Calculated properties

Task: estimate the GGA-PBEsol result for a neutral O interstitial in ZrRu2Sn in P4/mmm (32-atom cell).
Answer: calculated energy separation between the highest filled and lowest empty states 0.000 eV

Q: What does N12 give for the (010) surface of LiC2HO2 in P-1 (4.7 Å film)?
A: The specific surface energy is 0.25 J m⁻².

Task: estimate the r²SCAN result for Sn on the Mg site in MgCN₂ in R-3m (sublattice concentration 1/8).
Answer: substitutional energy 4.91 eV

Q: What does MS0 give for WAlO₄ in C2/m?
A: The calculated electronic band gap is 1.28 eV.